Calculated properties

Compound	Case	Theory	Remark	Result
GaN(0001) at an Cl coverage of 3/4 relative to the outermost Ga atoms	one impact of a neutral 50 eV Ar atom, incident along the surface normal, path 1.65 Å from Cl at 1.8 Å above the top and 1.91 Å from Cl at 1.8 Å above the top, substrate at 0 K, depths relative to the highest host atom, positive downward	r²SCAN molecular dynamics	the total energy wasn't well conserved; one trajectory, not a mean	kinetic energy of the target slab 664.4 fs into the simulation 7.84 eV
TiN(100) surface without adsorbates	one impact of a neutral 25 eV Cl atom, incidence angle 0°, b = 1.08 Å from the topmost N and b = 1.12 Å from Ti 0.2 Å below the top, T_slab = 0 K, depth below the uppermost host atom, negative above	r²SCAN molecular dynamics	the total energy wasn't well conserved; one trajectory, not a mean	kinetic energy of the target slab 224.3 fs into the simulation 7.36 eV; kinetic energy of the target slab 350.3 fs into the simulation 7.07 eV